First-principles data

DFT-PBEsol predicts that HgSn₄Se₅ in I4/m has a density of 6.953 g/cm³, a mean distance to the nearest neighbour of 2.909 Å, a lattice constant a of 9.356 Å, a lattice constant c of 5.841 Å and a mean distance from the Hg site to its 6 nearest neighbours of 2.971 Å.